DFT results

According to harmonic transition-state theory on RPBE//rev-vdW-DF2, the surface reaction TiBr<sub>2</sub>_ads + H_ads → TiBr_ads + HBr_ads on Al-terminated Al<sub>3</sub>Ti(110) (remark: the program warned about an electronic state) has a log10 of the backward rate constant in s⁻¹ (300 °C, per site at unit coverages) of 10.4.
At the rev-vdW-DF2 level, the bond-breaking step that turns adsorbed HCO into adsorbed CH plus oxygen adatom on Al/Co-terminated CoAl(110) (remark: this method missed its lab check) shows an activation barrier from the adsorbed reactant of 0.47 eV.
At the r2SCAN+rVV10 level, the SiF<sub>4</sub> adsorption complex on an isolated two-dimensional MoS<sub>2</sub> single layer (associative (non-dissociative) adsorption at 0.72 nm⁻²) (remark: not checked against measurements) shows an adsorption energy (negative if bound) of -0.25 eV.
According to r2SCAN+rVV10, the reaction Ti(NMe2)4 → C8H23N4Ti* + H* (by C-H scission; Ti(NMe2)4 = tetrakis(dimethylamido)titanium) at a full inhibitor layer of aniline (bound by aniline → C6H6N* + ½ H2; 1.9 per nm²), less one molecule per cell, on clean Ru(0001) surface (in-plane cell area 1.57 nm²) has a reacting C-H distance at the transition state of 1.48 Å, a reacting H-Ru distance at the transition state of 1.64 Å and a reacting C-Ru distance at the transition state of 2.29 Å.
At the DFT-r2SCAN level, the (20-25) twin boundary of MoP in its WC-type structure (remark: a lower structure may exist; may depend on the cell's size) shows a radius of the largest interstitial hole, to the nearest nucleus of 2.24 Å.
According to CCSD(T)//ωB97X-D3(BJ), dissociative electron attachment to gas-phase AuF producing Au⁻ and F (remark: not checked against measurements) has a thermochemical threshold energy at 0 K of 0.71 eV.
According to r2SCAN with spin–orbit coupling + Boltzmann transport with a constant relaxation time, monoclinic Zr<sub>2</sub>NiP (P2<sub>1</sub>/m) (DFT-r2SCAN optimised structure, b<sub>0</sub> < a<sub>0</sub> < c<sub>0</sub>) (remark: the same calculation in r2SCAN missed its lab check on Hall coefficients for a constant mean free path; so anisotropic that a polycrystal's value can lie far from the mean) has an ordinary weak-field Hall coefficient at 295 K (negative if electron-like) (averaged over directions) of 1.56 ×10⁻¹⁰ m³/C.
According to DFT-r2SCAN, an O atom (bonded to 1 In and 2 Zn; 3.91 Å from the defect) at interstitial H (charge -1; as H on metal; nearest metals In at 1.8 Å, Ga at 1.9 Å, In at 2.8 Å, In at 3.0 Å and In at 3.2 Å) in amorphous In-Ga-Zn oxide (In:Ga:Zn = 3:1:1) (remark: such values missed their lab check; a learned potential made the glass; usually not the lowest form at this charge) has a quadrupole coupling C_Q of ¹⁷O of 3.51 MHz and a field-gradient asymmetry η of 0.14.
At the DFT-r2SCAN level, the bound H–vacancy pair, with the vacancy on the Ta site, in hexagonal Ta<sub>2</sub>AlC (P6<sub>3</sub>/mmc) (H coordinated by 1 Al and 2 Ta) shows a Bader charge of H of -0.79 e and a Bader volume of H of 7.1 Å³.
At the r2SCAN with HSE06 band edges level, a Pt interstitial defect (Pt<sub>i</sub>) in C-type yttria (remark: a further charge may be stable; a lower state may be missing) shows a highest stable charge of 4 e.
According to PBE0-D3(BJ) on r2SCAN+rVV10 geometries, one H2O molecule in amorphous SiO<sub>2</sub> (low density) (remark: not checked against measurements; the glass is a bond-switching model; in some cells what the saddle joins is unconfirmed, or a lower path may be missing, or the top is approximate, as no saddle converged, or one of the path's saddles is unconfirmed, so the barrier may be too low) has a barrier to permeation (highest point of the easiest path through the glass, relative to the free gas, median over 5 cells) of -0.26 eV and a barrier to diffusion (highest point of the easiest path through the glass, relative to the lowest site, median over 5 cells) of 0.22 eV.
According to DFT-PBEsol, the band of the scissor of NH2 bonded to Si (one mode per cell) at the reacting site after the step N-MoCl4* + NH3 → N-MoCl3(NH2)* + HCl (earlier: MoCl5 binds at N-H and loses Cl as HCl; one surface proton had also moved) on β-Si<sub>3</sub>N<sub>4</sub>(0001) functionalized with NH<sub>2</sub> at 6.0/nm² and NH at 6.0/nm² (1.5 nm² per periodic cell) (remark: such values missed their lab check in r2SCAN+rVV10; the product may have lower forms) has a harmonic wavenumber of 1448 cm-1.
At the DFT-r2SCAN level, an O atom (bonded to 1 In and 2 Ga; 3.12 Å from the defect) at an O vacancy holding two H (charge +2; as one H on metal and a hydroxyl; the missing O was bonded to 3 In and 1 Ga; nearest metals In at 2.1 Å, In at 2.2 Å, Ga at 2.3 Å, In at 2.4 Å and Ga at 3.4 Å) in InGaZnO<sub>4</sub> (amorphous) (remark: not checked against measurements; a learned potential made the glass; without the cell's charged background, about 0.2 eV higher per unit of positive charge; with the core hole its sign may differ) shows an initial-state O 1s binding-energy shift (relative to its element's mean in the defect-free film) of 0.33 eV and an initial-state O 1s binding-energy shift (relative to the same atom without the defect) of 0.08 eV.
According to DFT-HSE06, Ge on La's site in hexagonal La2O3 (P-3m1) (in its lowest form at each charge) (remark: not checked against measurements) has a relaxation volume (charge +1, Fermi level at the valence band top) of 0.8 Å³, a relaxation volume (charge +1, Fermi level at the conduction band bottom) of 1.6 Å³, a slope of the formation energy with tensile biaxial strain in the (001) plane (charge +1, Fermi level at the valence band top) of 205 meV/% and a slope of the formation energy with tensile strain under uniaxial stress along [100] (charge +1, Fermi level at the valence band top) of 35 meV/%.
At the PBEsol on r2SCAN+rVV10 geometries level, perovskite-type SrTiO<sub>3</sub> with 1 Ca on the Ti sublattice and 1 vacancy on the O sublattice per 4 formula units (most favorable arrangement found, cell and ions relaxed, space group Cm (No. 8), referred to pseudo-cubic axes a ≤ b ≤ c) (remark: not checked against measurements; the perovskite cell is partly reconstructed) shows a mean Born effective charge of Ca along a of 2.56 e, a mean Born effective charge of Ca along b of 2.48 e, a mean Born effective charge of Ca along c of 3.33 e, a mean Born effective charge of O along a of -2.70 e, a mean Born effective charge of O along b of -2.63 e and a mean Born effective charge of O along c of -2.50 e.
At the r2SCAN-D4//ωB97X-D3(BJ) level, gaseous GeHI3 (name: triiodogermane) (remark: this method's mean absolute error is over its lab check's limit) shows a vertical ionization energy of 8.96 eV.
According to ωB97M-V//ωB97X-D3(BJ), the gas-phase dissociative electron attachment e⁻ + SnH(NMe2) → Sn(NMe2)⁻ + H (remark: not checked against measurements) has a thermochemical threshold energy at 0 K of 2.10 eV.
According to LAK on r2SCAN geometries, a Zn atom (bonded to 4 O; 3.68 Å from the defect) at an O vacancy holding two H (charge +2; as one H on metal and a hydroxyl; the missing O was bonded to 1 In and 3 Zn; nearest metals Zn at 1.9 Å, Zn at 2.2 Å, In at 2.3 Å, Zn at 2.8 Å and Zn at 3.1 Å) in amorphous In-Zn oxide (In:Zn = 1:5) (remark: such values missed their lab check; a learned potential made the glass) has a quadrupole coupling C_Q of ⁶⁷Zn of 18.3 MHz.
At the r2SCAN+rVV10 level, the etch step (*Ge)2(*SiH)GeH + H2O(g) → (*Ge)(*SiH)GeH(OH) + *GeH (H2O breaking the Ge-Ge back bond) on Si<sub>0.5</sub>Ge<sub>0.5</sub>(100)-(2×1) with its dimer atoms each bearing one H (1.22 nm² slab cell) (remark: this method missed its lab check on barriers; one random arrangement of the alloy) shows an activation barrier (from the adsorbed state) of 1.67 eV, a transition-state energy (relative to the separated reactants) of 1.42 eV, a reverse barrier of 0.74 eV and an overall barrier (largest rise from any state to a later one) of 1.67 eV.
According to r2SCAN+rVV10, the reaction GeCl2(g) + Cl* → GeCl3* (insertion in a surface bond) at a surface Si atom on Si(110):Cl (in-plane supercell area 1.25 nm²) (remark: includes the strain of a crowded layer) has a Ge-Si distance at the transition state (a bond that the reaction forms) of 2.84 Å, a Ge-Cl distance at the transition state (a bond that the reaction forms) of 2.29 Å, a Si-Cl distance at the transition state (a bond that the reaction breaks) of 2.65 Å and a lower bound on the transition state's imaginary frequency of 160 cm-1.
At the r2SCAN on r2SCAN+rVV10 geometries level, a free-standing (011) film of 8 cation layers cut from polar orthorhombic (Pca21) ZrO2 (polar axis c, at -3% biaxial strain, with 1 × (OH⁻ added on the positive face and H⁺ added on the negative face) per 36 Å² cell) (remark: not checked against measurements; it may have no barrier to the lower form; rough, as the bare film leaves this phase; only metastable) shows an energy change from the bare film (per pair of charges put on the faces, taking up H2O, negative if favorable) of -0.623 eV.
According to HISS + transition-state theory with r2SCAN prefactors, interstitial H in amorphous In-Ga-Zn-O with an In:Ga:Zn atomic ratio of 4:2:3 (168-atom model no. 5) (remark: a learned potential made the glass; the activation energy is too high, to judge by measurements; the highest saddle's energy is only estimated) has an activation energy of the defect's diffusivity (charge +1, 100 to 400 °C) of 1.54 eV and a log10 of the diffusivity's Arrhenius prefactor in cm²/s (charge +1, 100 to 400 °C) of -0.1.
At the rev-vdW-DF2 level, the reaction cyclo[CCCH2CH2CHCHCHCH2]* → cyclo[CCCH2CH2CCHCHCH2]* + H* on Rh(211) shows a C-H distance in the transition state (breaking bond) of 1.62 Å, a magnitude of the transition state's imaginary frequency (rigid slab) of 812 cm-1, a net Bader charge on the adsorbate in the transition state of -0.55 e and a zero-point correction to the forward barrier of -0.24 eV.
At the rev-vdW-DF2 level, octafluorocyclobutane adsorbed on bare cubic TaN(100), distorted (coverage 0.65 per nm², reacted: split into C4F6 (on Ta) and 2 × F (on Ta), 2 C-F bonds opened) (remark: the thin slab distorts; the surface is metastable, as it has a lower form) shows a shortest bond from adsorbate F to surface Ta of 1.93 Å.
According to DFT (LDA), wurtzite Al<sub>0.67</sub>Sc<sub>0.33</sub>N with 16.7% B on the cation sublattice ((0001) layer biaxially strained by +2%, one Al<sub>24</sub>Sc<sub>16</sub>B<sub>8</sub>N<sub>48</sub> quasirandom cell, no configurational averaging) (remark: not checked against measurements) has a static permittivity perpendicular to c (at fixed strain) of 11.75 and a static permittivity along c (at fixed strain) of 19.86.
At the r2SCAN + transition-state theory with a kT/h prefactor level, normal O site near the interface of an amorphous Al<sub>2</sub>O<sub>3</sub> film on amorphous InGaZn<sub>4</sub>O<sub>7</sub> (6.7 Å into the amorphous InGaZn4O7 from interface 2, total charge +1, reaction: O-H → H on another O, sought towards the channel's middle) (remark: one path at one site in one model; the products have a lower arrangement; not checked against measurements) shows a log10 of the zero-point-corrected reverse rate per second (at 125 °C) of 7.3 and a log10 of the zero-point-corrected reverse rate per second (at 400 °C) of 9.8.
According to DD-PBE0 + transition-state theory with r2SCAN prefactors, interstitial H in amorphous In-Ga-Zn-O with an In:Ga:Zn atomic ratio of 3:2:1 (average over samples) (remark: a learned potential made the glass; the activation energy is too high, to judge by measurements) has a log10 of the defect's diffusivity in cm²/s (at 100 °C, Fermi level at the conduction band minimum, with trapping at charge -1) of -17.5, a log10 of the defect's diffusivity in cm²/s (at 200 °C, Fermi level at the conduction band minimum, with trapping at charge -1) of -14.1, a log10 of the defect's diffusivity in cm²/s (at 300 °C, Fermi level at the conduction band minimum, with trapping at charge -1) of -11.9 and a log10 of the defect's diffusivity in cm²/s (at 400 °C, Fermi level at the conduction band minimum, with trapping at charge -1) of -10.3.
At the optB86b-vdW on r2SCAN geometries level, Sn migration by the vacancy mechanism in Ti2N (P42/mnm) (on Ti's site, paired with a vacancy of Ti) (remark: not checked against measurements; the host rearranges differently round the pair and the lone vacancy) shows a solute-vacancy binding energy (positive if they attract) of 1.70 eV.
At the DFT-r2SCAN level, an O atom (bonded to 2 In and 1 Ga; 3.49 Å from the defect) at interstitial H (charge -1; as H on metal; nearest metals In at 1.7 Å, Zn at 2.3 Å, Ga at 3.0 Å, In at 3.4 Å and In at 3.4 Å) in amorphous In-Ga-Zn-O (In:Ga:Zn = 2:1:1) (remark: such values missed their lab check; a learned potential made the glass; usually not the lowest form at this charge) shows a quadrupole coupling C_Q of ¹⁷O of 4.86 MHz and a field-gradient asymmetry η of 0.77.
At the ωB97X-D3(BJ) level, gaseous NbF4Cl⁻ (doublet, anion of: chlorotetrafluoroniobium) shows a highest Hirshfeld spin population on one F atom of 0.05 and a Hirshfeld spin population on the Cl atom of 0.05.
According to DFT-r2SCAN, a Ga atom (bonded to 4 O; 3.25 Å from the defect) (the lower in shift of 2 such) at interstitial H (charge -1; as a hydroxyl; nearest metals Zn at 2.2 Å, In at 2.5 Å, In at 2.7 Å, Ga at 3.3 Å and Ga at 3.3 Å) in amorphous In-Ga-Zn-O (In:Ga:Zn = 3:1:2) (remark: not checked against measurements; a learned potential made the glass; the structure isn't a minimum in HSE06; it may ionize in a larger cell; metals trap two of the electrons, and in HSE06 such forms are almost never as stable as charge +1; includes a lasting rearrangement of the glass; without the cell's charged background, about 0.2 eV higher per unit of positive charge; with the core hole its sign may differ) has an initial-state Ga 1s binding-energy shift (relative to its element's mean in the defect-free film) of 0.21 eV and an initial-state Ga 1s binding-energy shift (relative to the same atom without the defect) of 0.11 eV.
At the r2SCAN+rVV10 level, 6.25 cat.% La-doped monoclinic (P21/c) HfO<sub>2</sub> with charge-compensating vacancies on 1.56% of the oxygen sites and the dopants filling consecutive cation planes perpendicular to the c axis of the polar phase (Hf<sub>30</sub>La<sub>2</sub>O<sub>63</sub> supercell, cell shape and volume relaxed to zero stress) (remark: not checked against measurements) shows an energy relative to the polar Pca21 phase of -12.6 meV per formula unit.